Relaxed structures from a DFT study of these cases:
- an N dangling bond (backed by two Si and one Ga) with added H near the interface of Si3N4 on the polar faces of Al0.25Ga0.75N
- an N dangling bond (backed by two Si and one Ga) near the interface of Si3N4 on the polar faces of Al0.25Ga0.75N

They can include metastable forms and reference structures, such as a clean host or a free molecule. Learned potentials proposed many of the starting structures, and made any amorphous part.

A periodic cell (Al20Ga55H21N146Si50, charge +1, net moment 1 μB), relaxed in HSE06:
292
Lattice="11.4786 0 0 -0.4415 11.4701 0 -0.3003 -0.2072 23.7841" pbc="T T T"
H 7.297 10.322 0.023
N 10.197 1.201 0.479
N 0.037 6.633 0.537
N 9.172 4.409 0.68
N 6.991 1.981 0.809
N 3.833 2.714 0.836
N 0.75 3.523 0.844
N 6.089 5.027 0.765
N 10.563 9.684 0.833
N 4.306 11.076 0.774
N 8.305 7.375 0.922
N 5.243 8.043 0.92
N 2.123 8.902 0.853
N 1.637 0.417 0.968
N 3.099 5.807 0.971
N 7.47 10.422 1.011
Ga 8.743 2.5 1.247
Ga 10.139 7.861 1.336
Al 9.25 10.971 1.324
Ga 6.538 0.275 1.428
Ga 3.365 0.893 1.441
Al 0.405 1.679 1.362
Ga 5.687 3.193 1.402
Ga 10.95 4.874 1.396
Ga 7.833 5.576 1.442
Ga 1.786 7.053 1.377
Al 0.838 10.191 1.431
Ga 2.579 4.094 1.461
Al 4.764 6.27 1.456
Ga 6.987 8.633 1.548
Ga 3.901 9.33 1.502
N 9.227 10.94 3.242
N 0.359 1.758 3.281
N 8.793 2.519 3.258
N 10.964 4.85 3.31
N 10.102 7.844 3.298
N 0.861 10.079 3.34
N 6.527 0.207 3.379
N 3.496 0.957 3.391
N 5.661 3.324 3.364
N 2.577 4.055 3.411
N 7.826 5.551 3.368
N 4.828 6.333 3.379
N 1.733 7.116 3.377
N 3.899 9.325 3.429
N 6.949 8.617 3.457
Ga 1.689 0.45 3.919
Ga 10.097 1.244 3.942
Ga 6.999 2.016 3.927
Ga 9.203 4.291 3.949
Al 3.043 5.832 3.917
Ga 10.545 9.65 3.932
Ga 3.904 2.756 3.993
Ga 0.803 3.525 3.963
Al 6.09 5.06 3.974
Ga -0.033 6.612 3.992
Ga 8.331 7.345 3.978
Al 5.217 8.082 4.018
Al 2.141 8.857 4.001
Ga 7.454 10.437 3.972
Ga 4.346 11.146 4.04
N 1.7 0.465 5.904
N 10.098 1.229 5.899
N 6.99 1.963 5.906
N 3.896 2.75 5.944
N 0.776 3.548 5.922
N 9.254 4.306 5.902
N 6.109 5.048 5.862
N 3.002 5.846 5.851
N -0.03 6.564 5.945
N 8.335 7.366 5.917
N 5.194 8.135 5.902
N 2.168 8.856 5.906
N 10.535 9.655 5.887
N 7.424 10.459 5.928
N 4.371 11.134 6
Al 6.554 0.218 6.531
Ga 0.385 1.743 6.548
Ga 8.766 2.505 6.507
Ga 5.673 3.265 6.526
Ga 2.569 4.057 6.515
Al 10.985 4.807 6.519
Ga 7.876 5.564 6.494
Ga 4.775 6.324 6.513
Al 1.724 7.097 6.487
Ga 10.113 7.877 6.531
Ga 6.978 8.65 6.508
Al 3.897 9.368 6.527
Ga 0.831 10.146 6.541
Ga 9.211 10.919 6.544
Ga 3.457 0.965 6.569
N 6.545 0.225 8.446
N 10.997 4.795 8.418
N 7.83 5.561 8.433
N 1.73 7.101 8.382
N 3.927 9.338 8.429
N 0.416 1.706 8.525
N 8.763 2.51 8.453
N 5.636 3.294 8.491
N 2.613 4.013 8.485
N 4.829 6.321 8.478
N 10.107 7.914 8.476
N 6.948 8.636 8.459
N 0.843 10.188 8.521
N 9.21 10.916 8.502
N 3.432 0.998 8.566
Ga 9.203 4.321 9.019
Al 6.112 5.044 9.047
Ga -0.036 6.608 9.019
Ga 8.316 7.365 9.014
Al 5.229 8.091 9.03
Al 1.697 0.449 9.137
Ga 10.087 1.238 9.1
Ga 6.989 2.015 9.08
Al 3.908 2.779 9.082
Ga 0.843 3.521 9.122
Ga 3.024 5.822 9.084
Ga 2.153 8.86 9.107
Ga 7.429 10.415 9.096
Ga 4.341 11.126 9.06
Ga 10.557 9.692 9.188
N 9.202 4.328 10.943
N 6.131 5.011 10.945
N -0.013 6.649 10.945
N 8.343 7.391 10.925
N 5.212 8.093 10.921
N 10.072 1.294 11.045
N 3.915 2.771 11.011
N 2.967 5.845 11.036
N 1.68 0.447 11.09
N 7.051 2.011 11.05
N 0.823 3.498 11.127
N 2.182 8.814 11.08
N 7.418 10.43 11.075
N 4.303 11.054 11.065
N 10.559 9.758 11.213
Ga 3.47 0.966 11.456
Ga 10.971 4.875 11.519
Ga 6.507 0.228 11.628
Al 0.343 1.718 11.644
Al 8.804 2.593 11.554
Ga 5.694 3.252 11.64
Ga 7.868 5.629 11.583
Ga 4.785 6.279 11.552
Ga 10.099 7.9 11.603
Ga 6.985 8.6 11.57
Al 3.925 9.25 11.614
Al 1.669 7.074 11.672
Ga 2.593 4.074 11.78
Ga 9.134 11.028 11.763
Ga 0.933 10.099 11.878
H 0.24 1.487 13.221
H 3.748 1.201 13.383
N 8.995 2.942 13.359
N 10.809 5.2 13.447
N 6.977 8.263 13.449
N 6.162 0.335 13.504
N 8.085 5.76 13.498
N 5.002 6.116 13.45
N 1.391 7.155 13.544
N 9.991 7.81 13.495
N 2.966 4.264 13.649
N 4.059 8.697 13.562
N 5.505 3.128 13.727
N 9.014 0.003 13.79
N 1.577 9.833 13.818
H -0.002 4.536 13.865
Si 9.171 4.566 13.927
H 6.481 3.209 14.023
Si 8.395 7.407 14.008
Si 5.492 7.615 14.044
H 4.24 9.606 14.008
Si -0.216 6.838 14.115
Si 4.562 4.666 14.202
Si 4.987 1.359 14.293
H 0.475 2.634 14.309
Si 2.378 8.337 14.32
H 9.284 10.947 14.347
Si 8.991 1.723 14.527
Si 6.942 11.325 14.582
N 0.582 3.39 14.992
Si 2.195 3.899 15.112
Si 0.886 10.583 15.12
N 7.46 1.447 15.302
N 1.51 0.789 15.387
N 10.665 10.632 15.548
N 3.412 2.662 15.649
N 9.243 4.308 15.588
N 8.46 7.868 15.71
N 4.554 0.39 15.768
N 10.167 1.841 15.77
N 5.684 7.658 15.753
N 6.527 10.194 15.752
N 4.688 4.807 15.934
N -0.384 6.789 15.866
Si 10.659 3.468 16.028
N 2.804 8.037 16.006
Si -0.085 0.78 16.166
Si 2.966 1.145 16.206
H 9.055 5.083 16.208
N 1.954 5.243 16.241
Si 7.026 8.605 16.277
Si 9.799 7.576 16.749
Si 4.534 3.316 16.826
Si 4.367 7.916 16.752
N 1.283 10.011 16.754
Si 5.225 10.845 16.782
H 6.38 2.015 16.892
Si 0.499 5.752 17.006
Si 3.442 5.38 17.052
Si -0.368 10.176 17.166
N 4.23 9.552 17.397
N -0.387 4.213 17.473
Si 2.499 9.142 17.459
N 5.661 2.311 17.557
H 6.814 6.044 17.687
N 2.52 1.376 17.816
N 10.291 8.899 17.8
N -0.14 0.292 17.878
N 9.402 6.418 17.936
N 4.053 6.685 17.949
N 6.823 0.11 18.016
N 3.483 3.974 18.024
N 7.072 8.78 17.991
H 1.916 0.668 18.209
N 0.607 6.745 18.437
H 8.738 2.147 18.555
Si 7.93 5.986 18.646
Si 7.357 10.361 18.73
Si 2.661 2.74 18.821
Si 10.068 3.889 18.907
Si 5.891 1.272 19.007
N 9.663 2.207 18.968
N 8.358 4.423 19.197
Si 10.568 6.512 19.224
N 2.101 8.839 19.191
Si 10.361 0.679 19.291
N 8.966 10.672 19.353
Si 10.097 9.292 19.498
Si 6.496 8.124 19.56
Si 4.273 6.274 19.677
N 4.971 -0.07 19.806
N 1.297 3.034 19.846
Si 1.599 7.259 19.794
N 10.932 4.98 19.933
N 3.82 2.288 19.973
N 5.418 4.897 20.018
N 2.562 5.853 20.124
N 7.494 6.86 20.089
N 4.89 7.922 20.113
N 6.398 2.48 20.21
N 9.891 7.766 20.17
N 6.632 9.751 20.166
Si 7.106 4.05 20.292
N 2.131 0.317 20.368
N -0.035 9.886 20.443
Si 1.711 10.06 20.431
Si 1.12 4.661 20.483
Si 4.898 3.36 20.615
Si 3.766 0.726 20.658
Si 4.778 9.735 20.654
Si 1.123 1.595 20.923
N 10.984 0.93 21.007
H -0.391 10.697 20.962
Si 8.685 7.366 21.319
H 0.147 8.216 21.346
N 0.692 7.356 21.399
N 3.137 9.888 21.519
Si 7.258 10.085 21.768
N 8.371 0.27 22.024
N 7.344 4.317 22.03
N 0.768 4.827 22.192
N 9.539 6.024 22.214
N 8.195 8.736 22.17
H 7.566 0.815 22.348
N 4.066 0.937 22.333
N 4.509 3.636 22.268
N 5.527 10.143 22.252
Si 9.806 1.25 22.387
N 1.665 2.294 22.406
N 10.106 3.03 22.387
H 5.461 6.132 22.389
Si -0.175 6.237 22.499
Si 8.954 4.4 22.69
Si 5.761 4.745 22.795
Si 4.051 10.825 22.808
Si 3.421 2.408 22.901
Si 0.364 3.347 22.905
H 1.891 8.686 23.617
H 10.22 9.461 23.595
H 7.951 7.332 23.697
H 4.972 7.89 23.685

A periodic cell (Al20Ga55H21N146Si50, charge +2), relaxed in HSE06:
292
Lattice="11.4786 0 0 -0.4415 11.4701 0 -0.3003 -0.2072 23.7841" pbc="T T T"
H 7.302 10.331 0.029
N 10.197 1.195 0.484
N 0.04 6.631 0.533
N 9.172 4.405 0.68
N 6.992 1.981 0.811
N 3.834 2.71 0.839
N 0.75 3.519 0.845
N 6.085 5.024 0.765
N 10.568 9.684 0.839
N 4.308 11.075 0.779
N 8.307 7.375 0.923
N 5.246 8.044 0.924
N 2.127 8.903 0.858
N 1.641 0.417 0.974
N 3.1 5.806 0.972
N 7.474 10.423 1.018
Ga 8.743 2.499 1.251
Ga 10.142 7.861 1.335
Al 9.255 10.968 1.331
Ga 6.54 0.275 1.433
Al 0.408 1.677 1.368
Ga 5.688 3.191 1.407
Ga 10.952 4.874 1.395
Ga 7.833 5.577 1.439
Ga 1.79 7.053 1.377
Al 0.843 10.191 1.438
Ga 3.367 0.891 1.45
Ga 2.58 4.094 1.462
Al 4.764 6.272 1.458
Ga 3.905 9.33 1.509
Ga 6.989 8.633 1.551
N 9.233 10.944 3.248
N 0.365 1.762 3.286
N 8.798 2.524 3.262
N 10.97 4.856 3.31
N 10.108 7.85 3.299
N 0.869 10.085 3.348
N 6.533 0.213 3.385
N 3.502 0.962 3.399
N 5.666 3.33 3.368
N 2.583 4.06 3.413
N 7.83 5.557 3.367
N 4.832 6.341 3.382
N 1.74 7.123 3.378
N 3.906 9.333 3.436
N 6.954 8.624 3.462
Ga 1.696 0.455 3.922
Ga 10.103 1.25 3.944
Ga 7.005 2.023 3.928
Ga 9.209 4.299 3.946
Al 3.048 5.839 3.916
Ga 10.552 9.654 3.933
Ga 3.908 2.762 3.995
Ga 0.808 3.531 3.961
Al 6.094 5.068 3.973
Ga -0.026 6.618 3.989
Ga 8.336 7.352 3.975
Al 5.223 8.09 4.023
Al 2.149 8.863 4.005
Ga 7.46 10.443 3.974
Ga 4.353 11.152 4.045
N 1.713 0.475 5.912
N 10.108 1.24 5.903
N 6.999 1.976 5.912
N 0.785 3.559 5.922
N 9.262 4.32 5.902
N 6.115 5.064 5.864
N 3.009 5.858 5.854
N -0.019 6.576 5.945
N 8.343 7.38 5.918
N 5.201 8.15 5.911
N 2.182 8.869 5.914
N 10.546 9.666 5.891
N 7.431 10.472 5.934
N 3.903 2.76 5.95
N 4.382 11.147 6.01
Al 6.563 0.233 6.532
Ga 0.397 1.755 6.543
Ga 8.777 2.52 6.498
Ga 5.68 3.282 6.519
Ga 2.577 4.069 6.511
Al 10.996 4.821 6.511
Ga 7.883 5.58 6.487
Ga 4.782 6.339 6.511
Al 1.733 7.11 6.486
Ga 10.123 7.886 6.525
Ga 6.987 8.662 6.507
Al 3.908 9.385 6.536
Ga 0.842 10.156 6.539
Ga 9.22 10.928 6.54
Ga 3.471 0.975 6.574
N 11.013 4.813 8.412
N 7.838 5.585 8.429
N 1.743 7.122 8.385
N 6.559 0.248 8.458
N 0.433 1.718 8.525
N 8.778 2.531 8.45
N 5.644 3.319 8.488
N 2.623 4.029 8.486
N 4.835 6.346 8.482
N 10.117 7.925 8.473
N 6.957 8.657 8.466
N 3.943 9.369 8.451
N 0.859 10.203 8.523
N 9.222 10.927 8.506
N 3.454 1.009 8.591
Ga 9.218 4.349 8.997
Al 6.12 5.069 9.036
Ga -0.024 6.624 9.013
Ga 8.327 7.387 9.009
Al 5.239 8.113 9.035
Al 1.712 0.463 9.137
Ga 10.102 1.253 9.079
Ga 7 2.049 9.057
Al 3.919 2.8 9.079
Ga 0.853 3.536 9.113
Ga 3.032 5.839 9.078
Ga 2.167 8.877 9.109
Ga 7.44 10.434 9.09
Ga 4.368 11.149 9.082
Ga 10.575 9.699 9.171
N 9.218 4.367 10.922
N 6.137 5.047 10.937
N -0.001 6.669 10.943
N 8.351 7.425 10.927
N 5.222 8.123 10.932
N 10.082 1.306 11.03
N 7.065 2.072 11.034
N 3.925 2.797 11.013
N 2.974 5.863 11.033
N 1.702 0.461 11.097
N 0.828 3.51 11.124
N 2.206 8.839 11.088
N 7.427 10.464 11.091
N 10.585 9.763 11.203
N 4.368 11.1 11.162
Ga 3.486 0.997 11.457
Al 8.827 2.632 11.501
Ga 10.985 4.895 11.508
Ga 4.788 6.307 11.539
Ga 6.574 0.321 11.625
Al 0.353 1.73 11.633
Ga 5.696 3.299 11.634
Ga 7.877 5.656 11.56
Ga 10.112 7.912 11.603
Ga 6.992 8.625 11.569
Al 3.942 9.276 11.637
Al 1.68 7.094 11.669
Ga 9.174 11.023 11.705
Ga 2.593 4.093 11.766
Ga 0.951 10.115 11.878
H 0.219 1.469 13.207
N 9.005 2.951 13.306
H 3.838 1.169 13.38
N 10.806 5.2 13.443
N 4.986 6.157 13.442
N 8.079 5.78 13.48
N 1.391 7.154 13.542
N 9.995 7.818 13.499
N 6.98 8.323 13.472
N 2.949 4.267 13.646
N 4.059 8.727 13.586
N 6.368 0.641 13.672
N 5.494 3.209 13.716
N 9.048 -0.076 13.775
N 1.573 9.833 13.822
H -0.013 4.528 13.857
Si 9.161 4.572 13.899
H 6.466 3.312 14.012
Si 8.4 7.417 14.009
Si -0.215 6.833 14.114
Si 5.485 7.643 14.053
H 4.195 9.625 14.067
Si 4.54 4.712 14.19
H 0.447 2.604 14.287
Si 2.366 8.334 14.326
H 9.367 10.918 14.325
Si 4.905 1.521 14.425
Si 8.935 1.676 14.395
Si 7.027 11.091 14.565
N 7.243 1.337 14.88
N 0.558 3.335 14.997
Si 2.176 3.867 15.092
Si 0.87 10.578 15.117
N 1.478 0.787 15.384
N 10.646 10.612 15.537
N 3.491 2.573 15.581
N 9.192 4.291 15.56
N 10.055 1.799 15.704
N 8.457 7.841 15.719
N 4.548 0.341 15.78
N 5.669 7.622 15.763
N 6.522 10.126 15.794
N 4.658 4.792 15.923
N -0.391 6.76 15.861
Si 10.593 3.426 15.999
N 2.783 8.017 16.01
Si -0.15 0.773 16.132
Si 2.947 1.086 16.215
H 9.027 5.074 16.177
N 1.933 5.19 16.237
Si 7.019 8.528 16.322
Si 4.551 3.303 16.818
Si 9.806 7.556 16.754
Si 4.345 7.886 16.76
N 1.276 10.019 16.754
Si 5.207 10.817 16.805
H 6.418 1.995 16.918
Si 0.473 5.705 17
Si 3.419 5.352 17.051
Si -0.38 10.178 17.166
N 11.049 4.163 17.447
N 4.216 9.52 17.401
N 5.682 2.303 17.547
Si 2.48 9.126 17.461
H 6.812 6.03 17.692
N 2.489 1.364 17.804
N 10.292 8.89 17.794
N -0.173 0.307 17.852
N 9.4 6.4 17.936
N 4.032 6.653 17.95
N 6.805 0.085 18.012
N 3.473 3.926 17.99
N 7.068 8.743 18.016
H 1.814 0.696 18.155
N 0.6 6.712 18.422
Si 7.929 5.972 18.651
Si 7.344 10.339 18.737
Si 2.665 2.708 18.823
Si 10.047 3.863 18.893
Si 5.867 1.257 19.019
N 9.634 2.188 18.969
H 8.625 2.165 19.051
N 8.351 4.411 19.204
Si 10.567 6.485 19.227
N 2.085 8.816 19.185
Si 10.344 0.664 19.291
N 8.957 10.654 19.346
Si 10.09 9.272 19.497
Si 6.49 8.098 19.586
Si 4.262 6.252 19.683
N 4.967 -0.102 19.807
Si 1.592 7.232 19.783
N 3.868 2.241 19.925
N 1.317 3.01 19.854
N 10.932 4.947 19.915
N 5.407 4.872 20.008
N 2.554 5.824 20.113
N 7.489 6.832 20.101
N 4.88 7.896 20.119
N 6.417 2.465 20.208
N 9.885 7.746 20.164
N 6.625 9.73 20.175
Si 7.096 4.054 20.3
N 2.125 0.302 20.361
N -0.043 9.874 20.431
Si 1.703 10.042 20.427
Si 1.115 4.636 20.481
Si 4.904 3.331 20.617
Si 3.761 0.693 20.659
Si 4.77 9.713 20.663
Si 1.115 1.572 20.931
N 10.978 0.903 21.012
H -0.401 10.68 20.957
Si 8.687 7.346 21.325
H 0.144 8.194 21.333
N 0.688 7.334 21.383
N 3.129 9.877 21.517
Si 7.253 10.069 21.776
N 8.366 0.255 22.026
N 7.335 4.313 22.034
N 0.763 4.81 22.187
N 9.541 6.007 22.209
N 8.191 8.718 22.169
H 7.561 0.802 22.349
N 4.06 0.925 22.329
N 4.5 3.616 22.26
N 5.519 10.126 22.257
Si 9.803 1.234 22.399
N 1.659 2.275 22.41
N 10.1 3.014 22.387
H 5.436 6.116 22.379
Si -0.174 6.222 22.499
Si 8.95 4.387 22.692
Si 5.749 4.735 22.797
Si 4.047 10.815 22.816
Si 3.414 2.393 22.907
Si 0.359 3.332 22.907
H 1.897 8.691 23.623
H 10.231 9.466 23.601
H 7.952 7.339 23.698
H 4.975 7.894 23.689
